{"compound": "C₄H₈F₂O₆Pb₂S₂", "space_group": "C2/c", "method": "hybrid DFT (HSE06)", "theoretical bandgap [eV]": 5.91}
{"compound": "GdCsS₄", "space_group": "P4/nbm", "method": "hybrid DFT (HSE06)", "theoretical bandgap [eV]": 2.07}
{"compound": "Sn₂PuKF₈", "space_group": "P1̄", "method": "DFT (r2SCAN)", "theoretical bandgap [eV]": 1.24}
{"compound": "W6AlSi", "space_group": "Pm-3", "method": "DFT (r2SCAN)", "theoretical bandgap [eV]": 0.00}
{"compound": "LiBa2Cu3Sb4", "space_group": "P-4m2", "method": "DFT (r2SCAN)", "theoretical bandgap [eV]": 0.00}
{"compound": "cubic perovskite CsCaBr3", "space_group": "Pm-3m", "method": "hybrid DFT (HSE06)", "theoretical bandgap [eV]": 5.72}
{"compound": "OsTlLiCl₆", "space_group": "P3̄1c", "method": "hybrid DFT (HSE06)", "theoretical bandgap [eV]": 1.60}
{"compound": "RhBaF₅", "space_group": "P2₁2₁2₁", "method": "hybrid DFT (HSE06)", "theoretical bandgap [eV]": 4.08}
{"compound": "Sr₃N₂ (strontium nitride)", "space_group": "R3̄", "method": "hybrid DFT (HSE06)", "theoretical bandgap [eV]": 0.39}
{"compound": "ThSrK₂Te₄", "space_group": "P2/m", "method": "r²SCAN+rVV10", "theoretical bandgap [eV]": 1.68}
{"compound": "La3IrGe3", "space_group": "C2/m", "method": "hybrid DFT (HSE06)", "theoretical bandgap [eV]": 0.00}
{"compound": "Pd₃CaCs₂F₁₂", "space_group": "R3̄m", "method": "hybrid DFT (HSE06)", "theoretical bandgap [eV]": 0.00}